With DFT (LDA), we obtain for antipolar o-ZrO₂ (Pbca) with 6.25% Ba cation substitution compensated by 3.12% vacancies on the O sublattice (clamped to the polar phase's (111) plane at 0% biaxial strain, in its own lowest orientation, one quasi-random Zr30Ba2O62 cell) (remark: not checked against measurements) a shortest cell edge in the pseudocubic setting of 4.987 angstrom, an intermediate edge length of the pseudocubic cell of 5.097 angstrom and a largest pseudocubic lattice parameter of 5.258 angstrom.
Calculations on polar orthorhombic (Pca21) ZrO₂ with In on 6.25% of the cation sites and compensating vacancies on 1.56% of the O sites (clamped to the polar phase's (001) plane at -2% biaxial strain, in its own lowest orientation, one quasi-random Zr30In2O63 cell) with DFT (LDA) (remark: not checked against measurements) yield a shortest cell edge in the pseudocubic setting of 4.924 angstrom, an intermediate edge length of the pseudocubic cell of 5.108 angstrom and a largest pseudocubic lattice parameter of 5.238 angstrom.
With DFT (LDA), we obtain for antipolar o-HfO₂ (Pbca) with 3.12% Be cation substitution compensated by 1.56% vacancies on the O sublattice (clamped to the polar phase's (001) plane at +2% biaxial strain, in its own lowest orientation, one quasi-random Hf31BeO63 cell) (remark: not checked against measurements) a shortest cell edge in the pseudocubic setting of 4.873 angstrom, an intermediate edge length of the pseudocubic cell of 5.092 angstrom and a largest pseudocubic lattice parameter of 5.286 angstrom.
With r²SCAN+rVV10, we obtain for Al/Ta-codoped HfO₂ in the antipolar Pbca phase, 6.25 cation% Al and 6.25 cation% Ta (clamped to the polar phase's (001) plane at -2% biaxial strain, in its own lowest orientation, one quasi-random Hf28Al2Ta2O64 cell) (remark: not checked against measurements) a shortest cell edge in the pseudocubic setting of 4.880 angstrom, an intermediate edge length of the pseudocubic cell of 5.129 angstrom and a largest pseudocubic lattice parameter of 5.190 angstrom.
With DFT (LDA), we obtain for Pbca HfO₂ doped with 3.12% Mg on the cation sublattice, with 1.56% charge-compensating plus 1.56% uncompensated vacancies on the O sublattice (stress-free, one quasi-random Hf31MgO62 cell) (remark: not checked against measurements) a shortest cell edge in the pseudocubic setting of 4.944 angstrom, an intermediate edge length of the pseudocubic cell of 5.004 angstrom and a largest pseudocubic lattice parameter of 5.164 angstrom.
Calculations on Si/Ce-codoped ZrO₂ in the antipolar Pbca phase, 6.25 cation% Si and 6.25 cation% Ce (stress-free, one quasi-random Zr28Si2Ce2O64 cell) with DFT (r2SCAN) (remark: not checked against measurements) yield a shortest cell edge in the pseudocubic setting of 5.065 angstrom, an intermediate edge length of the pseudocubic cell of 5.126 angstrom and a largest pseudocubic lattice parameter of 5.269 angstrom.
Calculations on yttrium-doped tetragonal HfO₂ (space group P42/nmc) with Y on 12.5% of its cation sites and compensating vacancies on 3.12% of its O sites (clamped to the polar phase's (001) plane at +2% biaxial strain, in its own lowest orientation, one quasi-random Hf28Y4O62 cell) with r²SCAN+rVV10 (remark: not checked against measurements; the tetragonal cell is distorted, and is tetragonal only on average) yield a shortest cell edge in the pseudocubic setting of 5.074 angstrom, an intermediate edge length of the pseudocubic cell of 5.158 angstrom and a largest pseudocubic lattice parameter of 5.349 angstrom.
Calculations on antipolar orthorhombic (Pbca) HfO2 with La on 6.25% of the cation sites and compensating vacancies on 1.56% of the O sites, with the dopants filling adjacent cation planes in turn, normal to the polar phase's b axis (stress-free, Hf30La2O63 cell) with r²SCAN+rVV10 (remark: not checked against measurements) yield a shortest cell edge in the pseudocubic setting of 5.023 angstrom, an intermediate edge length of the pseudocubic cell of 5.091 angstrom and a largest pseudocubic lattice parameter of 5.253 angstrom.
Calculations on Y/Nb-codoped HfO₂ in the antipolar Pbca phase, 6.25 cation% Y and 6.25 cation% Nb (clamped to the polar phase's (001) plane at -2% biaxial strain, in its own lowest orientation, one quasi-random Hf28Y2Nb2O64 cell) with DFT-PBEsol (remark: not checked against measurements) yield a shortest cell edge in the pseudocubic setting of 4.929 angstrom, an intermediate edge length of the pseudocubic cell of 5.131 angstrom and a largest pseudocubic lattice parameter of 5.229 angstrom.
Calculations on antipolar o-ZrO₂ (Pbca) with 3.12% Zn cation substitution compensated by 1.56% vacancies on the O sublattice (clamped to the polar phase's (111) plane at 0% biaxial strain, in its own lowest orientation, one quasi-random Zr31ZnO63 cell) with DFT (r2SCAN) (remark: not checked against measurements) yield a shortest cell edge in the pseudocubic setting of 5.056 angstrom, an intermediate edge length of the pseudocubic cell of 5.108 angstrom and a largest pseudocubic lattice parameter of 5.278 angstrom.
Calculations on polar orthorhombic (Pca21) Hf0.5Zr0.5O2 with Ba on 3.12% of the cation sites and compensating vacancies on 1.56% of the O sites (clamped to the polar phase's (001) plane at -2% biaxial strain, in its own lowest orientation, one quasi-random Zr16Hf15BaO63 cell) with DFT (r2SCAN) (remark: not checked against measurements) yield a shortest cell edge in the pseudocubic setting of 4.953 angstrom, an intermediate edge length of the pseudocubic cell of 5.183 angstrom and a largest pseudocubic lattice parameter of 5.306 angstrom.
Calculations on ferroelectric orthorhombic (Pca2_1) Hf₀.₅Zr₀.₅O₂ with 3.12% uncompensated oxygen vacancies (per O site) (clamped to the polar phase's (111) plane at 0% biaxial strain, in its own lowest orientation, one quasi-random Hf16Zr16O62 cell) with r²SCAN+rVV10 (remark: not checked against measurements) yield a shortest cell edge in the pseudocubic setting of 5.042 angstrom, an intermediate edge length of the pseudocubic cell of 5.045 angstrom and a largest pseudocubic lattice parameter of 5.247 angstrom.
With DFT-PBEsol, we obtain for non-polar orthorhombic (Pbcn) HfO2 with Y on 6.25% of the cation sites and compensating vacancies on 1.56% of the O sites (clamped to the polar phase's (111) plane at +3% biaxial strain, in its own lowest orientation, one quasi-random Hf30Y2O63 cell) (remark: not checked against measurements) a shortest cell edge in the pseudocubic setting of 5.043 angstrom, an intermediate edge length of the pseudocubic cell of 5.214 angstrom and a largest pseudocubic lattice parameter of 5.545 angstrom.
With r²SCAN+rVV10, we obtain for Si-doped monoclinic Hf₀.₂₅Zr₀.₇₅O₂ (P21/c) with 6.25% of cation sites substituted (stress-free, one quasi-random Zr23Hf7Si2O64 cell) (remark: not checked against measurements) a shortest cell edge in the pseudocubic setting of 5.129 angstrom, an intermediate edge length of the pseudocubic cell of 5.161 angstrom and a largest pseudocubic lattice parameter of 5.357 angstrom.
Calculations on non-polar orthorhombic (Pbcn) HfO2 with Ba on 6.25% of the cation sites and Nb on 12.5% of the cation sites (stress-free, one quasi-random Hf26Nb4Ba2O64 cell) with DFT (r2SCAN) (remark: not checked against measurements) yield a shortest cell edge in the pseudocubic setting of 4.936 angstrom, an intermediate edge length of the pseudocubic cell of 5.247 angstrom and a largest pseudocubic lattice parameter of 5.715 angstrom.
Calculations on antipolar orthorhombic (Pbca) Hf0.5Zr0.5O2 with Y on 12.5% of the cation sites and Mo on 6.25% of the cation sites (stress-free, one quasi-random Hf13Zr13Y4Mo2O64 cell) with DFT-PBEsol (remark: not checked against measurements) yield a shortest cell edge in the pseudocubic setting of 5.040 angstrom, an intermediate edge length of the pseudocubic cell of 5.086 angstrom and a largest pseudocubic lattice parameter of 5.253 angstrom.
Calculations on C-doped tetragonal (P42/nmc) Hf₀.₅Zr₀.₅O₂ with C on 3.12% of anion sites and charge-compensating O vacancies on 3.12% of O sites (stress-free, one quasi-random Hf16Zr16C2O60 cell) with DFT (r2SCAN) (remark: not checked against measurements) yield a shortest cell edge in the pseudocubic setting of 5.098 angstrom, an intermediate edge length of the pseudocubic cell of 5.100 angstrom and a largest pseudocubic lattice parameter of 5.165 angstrom.
With DFT (r2SCAN), we obtain for Mg/Mo co-doped tetragonal HfO₂ (P42/nmc) with 6.25% Mg and 6.25% Mo on the cation sites (stress-free, one quasi-random Hf28Mg2Mo2O64 cell) (remark: not checked against measurements; the tetragonal cell is distorted, and is tetragonal only on average) a shortest cell edge in the pseudocubic setting of 5.066 angstrom, an intermediate edge length of the pseudocubic cell of 5.071 angstrom and a largest pseudocubic lattice parameter of 5.188 angstrom.
Calculations on Sc/V-codoped ZrO₂ in the antipolar Pbca phase, 3.12 cation% Sc and 3.12 cation% V (stress-free, one quasi-random Zr30ScVO64 cell) with r²SCAN+rVV10 (remark: not checked against measurements) yield a shortest cell edge in the pseudocubic setting of 5.018 angstrom, an intermediate edge length of the pseudocubic cell of 5.074 angstrom and a largest pseudocubic lattice parameter of 5.248 angstrom.
With r²SCAN+rVV10, we obtain for non-polar orthorhombic (Pbcn) Hf0.5Zr0.5O2 with N on 1.56% of the anion sites and F on 1.56% of the anion sites (stress-free, one quasi-random Hf16Zr16O62NF cell) (remark: not checked against measurements) a shortest cell edge in the pseudocubic setting of 4.962 angstrom, an intermediate edge length of the pseudocubic cell of 5.205 angstrom and a largest pseudocubic lattice parameter of 5.681 angstrom.
With r²SCAN+rVV10, we obtain for polar orthorhombic (Pca21) HfO2 with Ce on 12.5% of the cation sites (clamped to the polar phase's (111) plane at +2% biaxial strain, in its own lowest orientation, one quasi-random Hf28Ce4O64 cell) (remark: not checked against measurements) a shortest cell edge in the pseudocubic setting of 5.118 angstrom, an intermediate edge length of the pseudocubic cell of 5.141 angstrom and a largest pseudocubic lattice parameter of 5.318 angstrom.
With r²SCAN+rVV10, we obtain for antipolar o-Hf₀.₅Zr₀.₅O₂ (Pbca) with 6.25% Er cation substitution compensated by 1.56% vacancies on the O sublattice (clamped to the polar phase's (001) plane at +2% biaxial strain, in its own lowest orientation, one quasi-random Hf15Zr15Er2O63 cell) (remark: not checked against measurements) a shortest cell edge in the pseudocubic setting of 4.953 angstrom, an intermediate edge length of the pseudocubic cell of 5.156 angstrom and a largest pseudocubic lattice parameter of 5.366 angstrom.
With r²SCAN+rVV10, we obtain for Ge/Ti-codoped Hf₀.₅Zr₀.₅O₂ in the antipolar Pbca phase, 3.12 cation% Ge and 3.12 cation% Ti (stress-free, one quasi-random Hf15Zr15GeTiO64 cell) (remark: not checked against measurements) a shortest cell edge in the pseudocubic setting of 4.998 angstrom, an intermediate edge length of the pseudocubic cell of 5.051 angstrom and a largest pseudocubic lattice parameter of 5.215 angstrom.
Calculations on La/V co-doped tetragonal HfO₂ (P42/nmc) with 3.12% La and 3.12% V on the cation sites (stress-free, one quasi-random Hf30LaVO64 cell) with DFT (LDA) (remark: not checked against measurements; the tetragonal cell is distorted, and is tetragonal only on average) yield a shortest cell edge in the pseudocubic setting of 5.027 angstrom, an intermediate edge length of the pseudocubic cell of 5.033 angstrom and a largest pseudocubic lattice parameter of 5.149 angstrom.
Calculations on the P21/c monoclinic phase of HfO₂ with Al dopants on 9.38% of cation sites and P co-dopants on 9.38% (stress-free, one quasi-random Hf26Al3P3O64 cell) with DFT-PBEsol (remark: not checked against measurements) yield a shortest cell edge in the pseudocubic setting of 5.057 angstrom, an intermediate edge length of the pseudocubic cell of 5.158 angstrom and a largest pseudocubic lattice parameter of 5.323 angstrom.
With DFT (LDA), we obtain for antipolar o-ZrO₂ (Pbca) with 12.5% Gd cation substitution compensated by 3.12% vacancies on the O sublattice (clamped to the polar phase's (001) plane at +2% biaxial strain, in its own lowest orientation, one quasi-random Zr28Gd4O62 cell) (remark: not checked against measurements) a shortest cell edge in the pseudocubic setting of 4.971 angstrom, an intermediate edge length of the pseudocubic cell of 5.166 angstrom and a largest pseudocubic lattice parameter of 5.333 angstrom.
With DFT (r2SCAN), we obtain for antipolar o-ZrO₂ (Pbca) with 6.25% La cation substitution compensated by 1.56% vacancies on the O sublattice (clamped to the polar phase's (001) plane at -1% biaxial strain, in its own lowest orientation, one quasi-random Zr30La2O63 cell) (remark: not checked against measurements) a shortest cell edge in the pseudocubic setting of 5.048 angstrom, an intermediate edge length of the pseudocubic cell of 5.165 angstrom and a largest pseudocubic lattice parameter of 5.264 angstrom.
Calculations on tetragonal (P42/nmc) Hf0.25Zr0.75O2 with La on 6.25% of the cation sites and compensating vacancies on 1.56% of the O sites (stress-free, one quasi-random Zr23Hf7La2O63 cell) with r²SCAN+rVV10 (remark: not checked against measurements) yield a shortest cell edge in the pseudocubic setting of 5.115 angstrom, an intermediate edge length of the pseudocubic cell of 5.116 angstrom and a largest pseudocubic lattice parameter of 5.216 angstrom.
Calculations on polar orthorhombic (Pca21) HfO₂ with Mg on 6.25% of the cation sites and compensating vacancies on 3.12% of the O sites (clamped to the polar phase's (111) plane at -2% biaxial strain, in its own lowest orientation, one quasi-random Hf30Mg2O62 cell) with DFT (LDA) (remark: not checked against measurements) yield a shortest cell edge in the pseudocubic setting of 4.954 angstrom, an intermediate edge length of the pseudocubic cell of 4.975 angstrom and a largest pseudocubic lattice parameter of 5.125 angstrom.
With DFT (r2SCAN), we obtain for antipolar o-HfO₂ (Pbca) with 6.25% In cation substitution compensated by 1.56% vacancies on the O sublattice (clamped to the polar phase's (001) plane at -2% biaxial strain, in its own lowest orientation, one quasi-random Hf30In2O63 cell) (remark: not checked against measurements) a shortest cell edge in the pseudocubic setting of 4.939 angstrom, an intermediate edge length of the pseudocubic cell of 5.143 angstrom and a largest pseudocubic lattice parameter of 5.246 angstrom.
Calculations on antipolar o-Hf₀.₅Zr₀.₅O₂ (Pbca) with 6.25% Gd cation substitution compensated by 1.56% vacancies on the O sublattice (clamped to the polar phase's (001) plane at +2% biaxial strain, in its own lowest orientation, one quasi-random Hf15Zr15Gd2O63 cell) with DFT (LDA) (remark: not checked against measurements) yield a shortest cell edge in the pseudocubic setting of 4.910 angstrom, an intermediate edge length of the pseudocubic cell of 5.115 angstrom and a largest pseudocubic lattice parameter of 5.317 angstrom.
With DFT (LDA), we obtain for antipolar o-Hf₀.₅Zr₀.₅O₂ (Pbca) with 6.25% Ba cation substitution compensated by 3.12% vacancies on the O sublattice (clamped to the polar phase's (001) plane at 0% biaxial strain, in its own lowest orientation, one quasi-random Hf15Zr15Ba2O62 cell) (remark: not checked against measurements) a shortest cell edge in the pseudocubic setting of 4.992 angstrom, an intermediate edge length of the pseudocubic cell of 5.064 angstrom and a largest pseudocubic lattice parameter of 5.240 angstrom.